Calculated properties

crystal; symmetry; case; method; remark; result
interface of In0.5Al0.0625Ga0.4375P with In0.5Al0.4375Ga0.0625P grown on GaAs(110); -; -; HSE06 + SOC; -; "band offset CBM(In0.5Al0.4375Ga0.0625P) − CBM(In0.5Al0.0625Ga0.4375P) 0.037 eV; computed energy gap of In0.5Al0.4375Ga0.0625P 2.238 eV"
PtCu2Sn8; C2/m; -; r²SCAN; -; "V_zz(Pt) 3.48 ×10²¹ V/m²; Pt quadrupolar asymmetry parameter η_Q 0.35; Cu quadrupolar asymmetry parameter η_Q 0.19"
Cu6AuGe2; Immm; 197Au Mössbauer spectrum; r²SCAN; -; "quadrupolar splitting for Au -1.58 mm/s; V_zz(Au) -14.6 ×10²¹ V/m²; Au quadrupolar asymmetry parameter η_Q 0.33"
Cu2ZnSiS4; Pc; Si vacancy; HSE; -; "transition level ε(1-/0) measured from the VBM 0.99 eV; transition level ε(1-/0) measured down from the CBM 2.06 eV"
Na2UPuN4; P2/m; -; r²SCAN; -; "abs(m_spin) on Pu (SOC) 3.40 μ_B; total spin magnetic moment with spin-orbit coupling 3.82 μB per formula unit"
magnesium chromium oxide Mg2Cr2O7; C2/m; -; r2SCAN+U shifted to the HSE06 gap; -; optical constant n at 589 nm 1.52
ordered In0.2Al0.8Sb; Imm2; Si_Al, site 4d at 0 0.4 1.0; DD-RSH-CAM; further charges may be stable; "transition level ε(1-/1+) measured from the VBM 1.36 eV; transition level ε(1-/1+) measured down from the CBM 0.26 eV"
yttrium rhodium iridium silicide Y2RhIrSi2; Pmc21; -; r²SCAN; -; "V_zz(Ir) 14.0 ×10²¹ V/m²; Ir quadrupolar asymmetry parameter η_Q 0.67; Ir quadrupolar coupling constant C_Q (absolute value) 275 MHz; highest pure quadrupole resonance frequency of iridium 148 MHz"
Ba3HfF10; Cmcm; Hf on Ba's site, site 4c at 0 0.11 0.25; r2SCAN with HSE06 band edges; -; transition level ε(2-/1-) measured down from the CBM 0.71 eV
Ti3VIr2; P-3m1; -; r²SCAN; -; "Ir quadrupolar coupling constant C_Q (absolute value) 32.2 MHz; highest pure quadrupole resonance frequency of iridium 16.1 MHz"
intermetallic TiCrAg; P4/nmm; -; r2SCAN + SOC; -; "magnetic anisotropy constant K -0.10 MJ/m³; magnetic anisotropy energy (MAE) -0.029 meV per magnetic atom"
ZrCuSiP; P4/nmm; hole transport; HSE06 + SOC; -; S at carrier concentration 1e+21 cm⁻³ and T = 900 K -5 μV/K
intermetallic MnNiCu2; I-4m2; -; r2SCAN + SOC; -; "orbital moment per Mn atom (M ∥ c) 0.013 μ_B; Mn orbital magnetic moment (spin quantization axis along a) 0.015 μ_B"
Bi2GeO5(100) covered by SrBi2Ta2O9(100); -; -; r2SCAN+rVV10 with HSE06 band edges; this method missed its lab check; band offset CBM(SrBi2Ta2O9) − CBM(Bi2GeO5) 0.24 eV
lanthanum molybdenum oxide La3MoO7; Pmn21; -; r2SCAN+U shifted to the HSE06 gap; -; absorption coefficient at 589 nm from direct transitions 4.3 per μm
W3Ir2N; P4132; -; r²SCAN; -; "V_zz(Ir) 3.64 ×10²¹ V/m²; Ir quadrupolar asymmetry parameter η_Q 0.00; Ir quadrupolar coupling constant C_Q (absolute value) 71.8 MHz; highest pure quadrupole resonance frequency of iridium 35.9 MHz"
I41md NbP(001) on Fm-3m LaMg3(100); -; -; r2SCAN+rVV10; the work of separation and contact potential missed their lab checks; "work of separation 1.69 J/m^2; contact potential difference Φ(NbP) − Φ(LaMg3) 1.22 eV"
FeRhS4; P21/c; -; r2SCAN + SOC; -; "magnetic anisotropy constant K 0.067 MJ/m³; magnetic anisotropy energy (MAE) 0.018 meV per magnetic atom"
AgCuCdGeSe4; I-4; -; r2SCAN+rVV10; -; "√⟨u_c²⟩ of Ag at 298 K 0.204 Å; square root of the mean-square displacement (MSD) of Ag along an axis normal to c at 298 K 0.176 Å; √⟨u_c²⟩ of Cu at 298 K 0.147 Å; square root of the mean-square displacement (MSD) of Cu along an axis normal to c at 298 K 0.156 Å; √⟨u_c²⟩ of Cd at 298 K 0.160 Å; square root of the mean-square displacement (MSD) of Cd along an axis normal to c at 298 K 0.141 Å"
ordered Ba0.5Sr0.5CO3; C2/c; at 300 K; r²SCAN; -; "κ_L 1.5 W m-1 K-1; lattice thermal conductivity without isotope scattering 1.6 W m-1 K-1; polycrystalline lattice thermal conductivity (100 nm grain size) 1.3 W m-1 K-1; phonon thermal diffusivity D_ph 0.82 mm²/s; heat-capacity-weighted mean anharmonic linewidth relative to frequency (%) 4.0"
BaTeSe; Imm2; conduction electrons; HSE06 + SOC; -; "S at carrier concentration 1e+19 cm⁻³ and T = 600 K -8 μV/K; S at carrier concentration 1e+21 cm⁻³ and T = 600 K 0 μV/K"
ordered PbZr0.25Ti0.75O3; I4mm; -; GW (G₀W₀@r2SCAN); -; quasiparticle residue at the bottom of the conduction band 0.74
AlGaN2(100) [wurtzite (11-20)] covered by Bi2Te3(0001); -; -; r2SCAN+rVV10 with HSE06 band edges; -; "band offset VBM(Bi2Te3) − VBM(AlGaN2) 0.91 eV; band offset CBM(Bi2Te3) − CBM(AlGaN2) -3.39 eV"
thallium dysprosium telluride TlDyTe2; R-3m; -; HSE; -; undoped a-axis Seebeck coefficient at 600 K 12 μV/K